Task: estimate the harmonic transition-state theory on RPBE//rev-vdW-DF2 result for the reaction BOCH(CH2N(CH3)2)(CH3)* → dmap* + B* on Cu(111) (dmap: 1-dimethylamino-2-propoxide).
Answer: log10 of the forward rate constant in s⁻¹ at 200 °C -19.6, log10 of the forward rate constant in s⁻¹ at 300 °C -14.0, log10 of the forward rate constant in s⁻¹ at 400 °C -10.0 and log10 of the reverse rate coefficient in s⁻¹ per surface site at 300 °C, for unit coverages of the reacting species 7.5

Task: estimate the r2SCAN+rVV10 result for GaCl3 adsorbed on bare wurtzite ZnO(10-10) (coverage 0.75 per nm², intact) (remark: not checked against measurements; counts from the monomer, though the vapour can be largely dimers).
Answer: energy of adsorption, negative when adsorption is favorable -3.11 eV

Task: estimate the HSE06-D3(BJ)//r2SCAN+rVV10 result for the etch step (*NH)3SiF + HF(g) → (*NH)2SiF2 + *NH2 (HF breaking the Si-N back bond; NH in place of three of the site's O neighbours) on OH-terminated α-cristobalite SiO2(101) (4.9 single silanols/nm²) (1.63 nm² cell) (remark: not checked against measurements).
Answer: adsorption energy before reaction (negative if bound) -0.63 eV, reaction energy ΔEr from the isolated reactants to the product -0.43 eV and lowest reaction energy found among the sites, separated reactants to product -0.58 eV

Task: estimate the LAK on r2SCAN geometries result for an In atom (bonded to 6 O; to 5 O without the defect; 2.90 Å from the defect) at interstitial H (charge -1; as a hydroxyl; nearest metals Zn at 2.4 Å, Ga at 2.9 Å, In at 2.9 Å, In at 2.9 Å and In at 3.0 Å) in amorphous indium gallium zinc oxide with an atomic ratio of In:Ga:Zn = 2:1:1 (remark: such values missed their lab check, which had only other elements; a learned potential made the glass; it may ionize in a larger cell; metals trap two of the electrons, and in HSE06 such forms are almost never as stable as charge +1).
Answer: ¹¹⁵In nuclear quadrupole coupling constant (C_Q) -306 MHz

Q: What does a collision-limit estimate on ωB97M-V//PBE0-D3(BJ) give for the gas-phase reaction MoCl3(OH)2 → MoCl2(OH)2 + Cl (remark: not checked against measurements)?
A: The upper-bound log10 k(p→∞) at 200 °C, with k in s⁻¹ is -8.3, the upper-bound log10 k(p→∞) at 300 °C, with k in s⁻¹ is -3.9 and the upper-bound log10 k(p→∞) at 400 °C, with k in s⁻¹ is -0.8.

Q: What does DD-r2SCAN give for Cu on Ga's site in wurtzite GaN (space group P63mc) (net spin 1 μB at charge -1 and 0 μB at charge -2) (remark: such barriers missed their lab check, and real ones can be far lower)?
A: The height of the crossing point above the initial-state minimum in the configuration coordinate diagram, electron capture at q = -1 is 0.00 eV and the Marcus barrier for conduction-band electron capture by the -1 charge state is 0.00 eV.

Q: What does LAK on r2SCAN geometries give for an O atom (bonded to 2 In and 2 Zn; 3.81 Å from the defect) at an O vacancy holding two H (charge +2; as one H on metal and a hydroxyl; the missing O was bonded to 2 In and 2 Zn; nearest metals In at 2.2 Å, In at 2.6 Å, Zn at 2.7 Å, Zn at 3.0 Å and In at 3.8 Å) in amorphous indium gallium zinc oxide with an atomic ratio of In:Ga:Zn = 2:1:2 (remark: such values missed their lab check; a learned potential made the glass; the structure isn't a minimum in HSE06)?
A: The C_Q (e²qQ/h) of ¹⁷O is -1.12 MHz.

Q: What does LAK + Boltzmann transport with a constant mean free path give for NiLuSi2 (space group Cmcm) (r2SCAN structure, axes a < c < b) (remark: the same calculation in r2SCAN missed its lab check)?
A: The single-band carrier concentration at 295 K from the absolute value of the mean RH is 3.57 ×10²² cm⁻³ and the 295 K Hall mobility per nm of MFP is 1.23 cm² V⁻¹ s⁻¹.

Q: What does r2SCAN give for Si-substituted wurtzite GaN (cation-site fraction 18.8%) with compensating cation vacancies (cation-site fraction 6.25%) (stress-free, one quasi-random Ga36Si9N48 cell, lowest unconstrained path found for polarization reversal in 48 formula units) (remark: not checked against measurements)?
A: The energy barrier to polarisation reversal, ΔEb is 89.9 meV per formula unit.

Q: What does ωB97M-V/SMD//B3LYP-D4 give for the Si-N bond-breaking reaction in wet etching of silicon nitride by aqueous H3PO4 plus H3O⁺ (cluster model Si(NH2)2F-NHSiH3) (3 further explicit waters, etchant at 1 mol/L, its parts already together, associative path) (remark: this method missed its lab check)?
A: The electronic energy of adduct INT3 minus the sum of the electronic energies of the isolated reactants is -169.1 kJ/mol, the electronic energy of TS4 (H transfer) relative to the separated reactants is -161.0 kJ/mol, the electronic energy of INT4 (adduct) relative to the separated reactants is -199.7 kJ/mol, the electronic energy of the fifth transition state relative to the separated reactants (H transfer) is -198.8 kJ/mol, the ΔE_elec of the adduct Int5 relative to infinitely separated reactants is -227.9 kJ/mol and the electronic energy of the sixth transition state relative to the separated reactants (Si-N breaks) is -170.7 kJ/mol.

Task: estimate the DD-PBE0 result for Cl_O in amorphous In-Ga-Zn-O (In:Ga:Zn = 4:2:3) (at an O site originally bonded to In at 2.05 Å, In at 2.10 Å, In at 2.11 Å) (remark: a learned potential made the glass; not checked against measurements; one site in one model; includes a lasting rearrangement of the glass).
Answer: charge-state transition level (1+/1−) under the CBM -0.44 eV

Q: What does r2SCAN give for a single interstitial Cu atom in a-Ti42Si8N50 (relaxed from the largest voids, mean over sites) (remark: a learned potential made the glass)?
A: The QB(Cu) at the TS of the lowest-Ea hop is 0.16 e, the atomic volume of Cu from Bader analysis, saddle point of the easiest hop is 14.2 Å^3, the magnetic moment of Cu at the saddle point of the lowest-barrier hop is 0.0 Bohr magnetons and the nearest-neighbor distance of Cu at the saddle point of the lowest-barrier hop is 1.95 Å.

Q: What does r2SCAN give for an O atom (neighbours Ga at 1.81 Å (which has 4 O), Ga at 1.96 Å (5 O), Ga at 2.07 Å (4 O); 2.69 Å from the defect) at interstitial H (charge -1; as H on metal; nearest metals Ga at 1.5 Å, Ga at 2.9 Å, Ga at 2.9 Å, Ga at 3.0 Å and Ga at 3.3 Å) in Ga2O3 in the amorphous state (remark: not checked against measurements; a learned potential made the glass; usually not the lowest form at this charge; without the cell's charged background, about 0.2 eV higher per unit of positive charge; with the core hole its sign may differ)?
A: The O 1s BE shift (initial state only) vs. mean O BE of the defect-free film is -0.66 eV and the O 1s BE shift (initial state only, same atom, defective minus pristine) is -0.86 eV.

Q: What does r2SCAN+rVV10 give for one yttrium atom on an unsupported hexagonal BN monolayer with a 21.8° tilt boundary of five- and seven-membered rings, with B-B bonds (at the transition state for passing through)?
A: The vertical displacement from the sheet midplane, upward positive is -0.19 Å, the QB(Y) is 1.89 e, the Y magnetic moment (Hirshfeld) is 0.27 Bohr magnetons, the total magnetic moment is 1 Bohr magnetons, the minimum Y–N distance is 2.07 Å and the minimum Y–B distance is 2.46 Å.

Task: estimate the r2SCAN+rVV10 result for Ca-Ta co-doped wurtzite AlN with 33.3% Ca and 16.7% Ta on the cation sites (stress-free, one quasi-random Al24Ca16Ta8N48 cell).
Answer: crystal volume per cation-sublattice site 25.88 Å^3, c/a axial ratio 1.491 and average internal cell parameter u, in units of c 0.3973

Task: estimate the CCSD(T)//ωB97X-D3(BJ) result for gaseous Sn(NMe2) (name: (dimethylamido)tin) (remark: not checked against measurements).
Answer: ionisation energy (vertical) 6.33 eV, adiabatic ionization energy 6.31 eV, vertical electron affinity 0.47 eV, adiabatic electron affinity (AEA) 0.67 eV and anion VDE 0.86 eV